When C30H20Cu4N2O16 in P-1 is calculated with r²SCAN+rVV10, the minimum H–O interatomic distance is 0.98 angstrom, the minimum H–C interatomic distance is 1.08 angstrom, the minimum C–O interatomic distance is 1.25 angstrom, the minimum N–C interatomic distance is 1.34 angstrom, the first-neighbor distance r(C–C) is 1.38 angstrom and the minimum Cu–O interatomic distance is 1.94 angstrom.